First-principles data

Crystal & Space group & System & Theory & Remark & Result \\
\hline
ordered LiTa0.25Nb0.75O3 & No. 146 & thulium at the lithium position (Tm_Li), site at 0 0 0.5, multiplicity 3, Wyckoff letter a & HSE06 & further charges may be stable; 4f levels left out & E(+1/+2) - E_VBM 4.16 eV; E_CBM - E(+1/+2) 0.96 eV \\
Ba2WO3F4 & Cc & neutral W vacancy, W-rich & r2SCAN & - & net magnetic moment change Δμ 0.0 μB \\